Calculated properties

* NaRuF6 in R-3: r2SCAN meta-GGA maximum local moment m_max 1.63 μ_B, net magnetization 0.00 T, FM stabilisation energy against the most favourable competing order -1 meV per magnetic atom